Calculations on a layer of atomic O on the Si-terminated hexagonal MoSi2(10-11) surface (9.8 O/nm²) with RPBE on rescaled rev-vdW-DF2 geometries (remark: the same calculation in rev-vdW-DF2 missed its lab check on pure metals; the layer reconstructs the surface, and other reconstructions may be lower) yield a mean adsorption energy per adsorbed O atom with respect to gaseous H₂O minus H₂, negative = exothermic of -0.98 eV.